Ge₇Si₅ (P3m1, trigonal), (101̄0)-plane biaxial strain: +3%, cell clamped out of plane
functional: PBE
energy relative to the unstrained cell: 21.17 meV/atom
mean in-plane stress, positive in tension: 4.725 GPa